Computed values

Within DFT-r2SCAN, TiSnS4 [I-4] is found to have a lattice constant a of 5.632 Å and a lattice constant c of 10.16 Å. Within rev-vdW-DF2, NbWTe4 [Cm] is found to have a lattice constant a of 13.86 Å, a lattice constant b of 3.621 Å, a lattice constant c of 6.251 Å, a density of 8.436 g/cm³, a mean distance to the nearest neighbour of 2.747 Å and a β of the conventional cell of 98.81 °.